Simulation summary

At the r2SCAN+rVV10 level, the reaction N-H* + Ru(EtCp)2 → N-Ru(EtCp)* + EtCpH (Ru(EtCp)2 = bis(ethylcyclopentadienyl)ruthenium) at a full inhibitor layer of 1,2,4-triazole (bound by triazole + NH2* → C2H2N3* + NH3; 3.4 per nm²), less one molecule per cell, on amorphous Si3N4 with surface densities of 4.3 NH2 and 4.3 NH per nm² (1.16 nm² cell) (remark: one patch of a glass that a learned potential made; the slab has a lower form) shows a Bader charge of the reacting N atom at the transition state of -1.63 e, a Bader charge of the reacting H atom at the transition state of 0.32 e, a Bader charge of the reacting Ru atom at the transition state of 0.74 e and a Bader charge of the reacting C atom at the transition state of -0.16 e.